{"formula": "α-cristobalite SiO2(101) with 4.9 single silanols per nm²", "case": "band of the Si-O stretch of OH bonded to Si (mixed with the bend of OH bonded to Si; motion of the slab's own bonds; the lower in wavenumber of 2 such; 2 modes per cell) at the reacting site before the step B-O-H* + Hf(NMe2)4 → B-O-Hf(NMe2)3* + HNMe2 (earlier: BCl3 binds at O-H and loses Cl as HCl, then H2O replaces the grafted group's Cl with OH, releasing HCl (twice)), 1.6 nm² cell", "xc": "GGA-PBEsol", "average length of the stretching bonds [angstrom]": 1.628}
{"formula": "Si(100)-(2×1), with one H on each dimer atom", "case": "band of the Si-Cl stretch of Cl bonded to Si (one mode per cell) at the reacting site after the step Si-H* + HfCl4 → Si-Cl* + HfHCl3, 1.2 nm² cell", "xc": "rev-vdW-DF2", "remark": "the product may have lower forms", "average length of the stretching bonds [angstrom]": 2.102}
{"formula": "bare monoclinic HfO2 (-111) slab", "case": "band of the antisymmetric Si-C stretch of CH3 bonded to Si (mixed with the rock of CH3 bonded to Si; 2 modes per cell) at the reacting site after the step SiMe3(NMe2) → SiMe3* + NMe2*, 1.3 nm² surface cell", "xc": "GGA-PBEsol", "remark": "the product may have lower forms", "average length of the stretching bonds [angstrom]": 1.871}
{"formula": "hydroxylated α-Al2O3(0001) slab bearing 15.3 bridging OH per square nanometer of surface", "case": "band of the antisymmetric C-H stretch of CH2 bonded to C and Si (mixed with the antisymmetric C-H stretch of CH3 bonded to C; one mode per cell) at the reacting site after the step O-H* + Si(nPr)Cl3 → O-Si(nPr)Cl2* + HCl, 1.4 nm² surface cell", "xc": "rev-vdW-DF2", "remark": "the product may have lower forms", "average length of the stretching bonds [angstrom]": 1.103}
{"formula": "a-InGaZnO4 with 6.9 surface OH sites per nm²", "case": "band of the In-O stretch of OH bonded to Ga and In (mixed with the Ga-O stretch of OH bonded to Ga and In; one mode per cell) at the reacting site before the step O-H* + O-AlMe2* → (O)2AlMe* + CH4 (earlier: AlMe3 monomer binds at O-H and loses Me as CH4), 1.2 nm² surface cell", "xc": "GGA-PBEsol", "remark": "one small patch, and a learned potential made the glass", "average length of the stretching bonds [angstrom]": 2.108}
{"formula": "β-Si3N4(0001) surface terminated with 6.0 NH2 and 6.0 NH per nm²", "case": "band of the antisymmetric N-H stretch of weakly hydrogen-bonded NH2 bonded to Si (one mode per cell) at the reacting site after the step N-H* + Hf(NEtMe)4 → N-Hf(NEtMe)3* + HNEtMe, 1.5 nm² surface cell", "xc": "rev-vdW-DF2", "remark": "the product may have lower forms", "average length of the stretching bonds [angstrom]": 1.021}
{"formula": "bare Ru(0001) surface", "case": "band of the C-C stretch of CH bonded to two C and Ru (mixed with the bend of CH bonded to two C and Ru; the highest in wavenumber of 3 such; 2 modes per cell) at the reacting site before the step C5H5* → C5H4* + H* (earlier: Cp is adsorbed alone), 1.0 nm² surface cell", "xc": "rev-vdW-DF2", "average length of the stretching bonds [angstrom]": 1.459}
{"formula": "ZnO(0001) (wurtzite, hydroxylated, bridging OH 5.6/nm²)", "case": "band of the O-H stretch of hydrogen-bonded OH bonded to Hf and Zn (one mode per cell) at the reacting site after the step O-H* + HfCl4 → O-HfCl3* + HCl, 1.1 nm² surface cell", "xc": "r2SCAN+rVV10", "remark": "the slab has an unscreened polarization field; the product may have lower forms", "average length of the stretching bonds [angstrom]": 1.064, "Cartesian force constant of the bonded pair projected onto the bond axis [eV/Å²]": 15.2, "HB length (H...O) [angstrom]": 1.43}
{"formula": "Ir(111) with fcc-site O at one-quarter-monolayer coverage in a (2×2) arrangement", "case": "band of the C-C stretch of CH bonded to two C and Ru (the lower in wavenumber of 2 such; 2 modes per cell) at the reacting site after the step RuCp2 → C10H9Ru* + H* (RuCp2 dissociates at a C-H bond of a ring), 1.0 nm² surface cell", "xc": "rev-vdW-DF2", "remark": "the product may have lower forms", "average length of the stretching bonds [angstrom]": 1.435}
{"formula": "bare Mo(110) surface", "case": "band of the antisymmetric Mo-N stretch of NH bonded to three Mo (the lower in wavenumber of 2 such; one mode per cell) at the reacting site after the step NH2* → NH* + H* (earlier: NH2 is adsorbed alone), 1.1 nm² surface cell", "xc": "rev-vdW-DF2", "remark": "the product may have lower forms", "average length of the stretching bonds [angstrom]": 2.110}
{"formula": "bare Rh(111) surface", "case": "band of the symmetric Ti-Cl stretch of Cl bonded to Rh and Ti (mixed with the Rh-Cl stretch of Cl bonded to Rh and Ti; one mode per cell) at the reacting site after the step TiCl4 → TiCl3* + Cl*, 1.0 nm² surface cell", "xc": "r2SCAN+rVV10", "remark": "the product may have lower forms", "average length of the stretching bonds [angstrom]": 2.321, "Cartesian force constant of the bonded pair projected onto the bond axis [eV/Å²]": 7.4, "portion of the band attributable to the stated motion [%]": 67}
{"formula": "Ge(100)-(2×1):H,SH (one of each per dimer, SH at the same end of every dimer in a row)", "case": "band of the Ge-S stretch of SH bonded to Ge (one mode per cell) at the reacting site after the step S-H* + MoO2Cl2 → S-MoO2Cl* + HCl, 1.3 nm² surface cell", "xc": "GGA-PBEsol", "remark": "the product may have lower forms", "average length of the stretching bonds [angstrom]": 2.235}
{"formula": "AlN(10-10) with all Al on-top sites singly occupied by OH and all N on-top sites by H", "case": "band of the O-H stretch of OH bonded to Al (one mode per cell) at the reacting site after the step O-H* + HfCl4 → O-HfCl3* + HCl, 0.9 nm² surface cell", "xc": "HSE06-D3(BJ)", "remark": "the product may have lower forms", "average length of the stretching bonds [angstrom]": 0.957}
{"formula": "hydroxylated m-ZrO2(-111) with 4.5 bridging OH/nm²", "case": "band of the Zr-O stretch of O bonded to Hf and Zr (mixed with the symmetric Hf-O stretch of O bonded to Hf and Zr; the higher in wavenumber of 2 such; one mode per cell) at the reacting site after the step O-H* + O-HfCl3* → (O)2HfCl2* + HCl (earlier: HfCl4 binds at O-H and loses Cl as HCl), 1.3 nm² surface cell", "xc": "r2SCAN+rVV10", "remark": "the product may have lower forms", "average length of the stretching bonds [angstrom]": 1.941, "Cartesian force constant of the bonded pair projected onto the bond axis [eV/Å²]": 16.2, "portion of the band attributable to the stated motion [%]": 54}
{"formula": "bare Cu(111) surface", "case": "band of the C-C stretch of CH bonded to two C and Cu (mixed with the bend of CH bonded to two C and Cu; C-C stretch of CH bonded to two C; the higher in wavenumber of 2 such; one mode per cell) at the reacting site after the step RuCp2 → Ru(C5H5)* + C5H5*, 0.9 nm² surface cell", "xc": "r2SCAN+rVV10", "remark": "the product may have lower forms", "average length of the stretching bonds [angstrom]": 1.429, "Cartesian force constant of the bonded pair projected onto the bond axis [eV/Å²]": 26.0, "portion of the band attributable to the stated motion [%]": 56}
{"formula": "bare W(110) surface", "case": "band of the C-C stretch of CH bonded to two C and Ru (mixed with the bend of CH bonded to two C and Ru; the higher in wavenumber of 2 such; 2 modes per cell) at the reacting site after the step RuCp2 → Ru(C5H5)* + C5H5*, 1.1 nm² surface cell", "xc": "r2SCAN+rVV10", "remark": "the product may have lower forms", "average length of the stretching bonds [angstrom]": 1.423, "Cartesian force constant of the bonded pair projected onto the bond axis [eV/Å²]": 28.0, "portion of the band attributable to the stated motion [%]": 78}